DFT results

BiSbSe3 (C2/m) was studied in HSE (remark: doubtful: it includes the strain energy of another functional's geometry), where its energy of formation equals 0.09 eV/atom.
Ge2Pt3Si2Zr (Pm) was studied in GGA-PBEsol, where its energy of formation equals -0.53 eV/atom.
Ba3O9Sc2Zr (P-3m1) was studied in vdW-DF-cx (remark: doubtful: it includes the strain energy of another functional's geometry), where its energy of formation equals -3.33 eV/atom.
Within GGA-PBEsol, Ag6CdGe (P4/mmm) is found to have an energy of formation of 0.00 eV/atom.
BiSbOS2 (Cmc21) was studied in GGA-PBEsol, where its energy of formation equals -0.65 eV/atom.
Pd3Se5Te (R3) was studied in LDA (remark: doubtful: it includes the strain energy of another functional's geometry), where its energy of formation equals -0.34 eV/atom.
Within r²SCAN, YbCuGe (P63/mmc) is found to have an energy of formation of -0.64 eV/atom.
Within N12, Hf4TiW (Amm2) is found to have an energy of formation of 0.08 eV/atom.
Cu3Nb2S8 (P-3m1) was studied in r2SCAN+D3(BJ), where its energy of formation equals -0.57 eV/atom.
GeSc2Se (C2/c) was studied in r²SCAN, where its energy of formation equals -1.44 eV/atom.
FeSiTi (P6_3/mmc) was studied in r²SCAN (remark: doubtful: it includes the strain energy of another functional's geometry), where its energy of formation equals -0.39 eV/atom.
Within HSE, CoPdSi2Zr (F222) is found to have an energy of formation of -0.74 eV/atom.